DFT results

[r2SCAN meta-GGA] W6Mo5Fe (P-1, no. 2): states at the Fermi level per eV per atom of its element (W 5d) = 0.31, states at the Fermi level per eV per atom of its element (Mo 4d) = 0.37, states at the Fermi level per eV per atom of its element (Fe 3d) = 0.43
[r2SCAN+rVV10] K2Sc2PuS6 (C2/m, no. 12): mean Bader charge (K) = 0.82 e, mean Bader charge (Sc) = 1.88 e, mean Bader charge (Pu) = 1.97 e, mean Bader charge (S) = -1.23 e